Computed values

| Crystal | Space group | Theory | BSE absorption cross-section at the first Cl K-edge peak [Mb] |
|---|---|---|---|
| (ClO2)PF6 | C2/c | the Bethe-Salpeter equation for an X-ray absorption spectrum (on r²SCAN's bands) | 0.47 |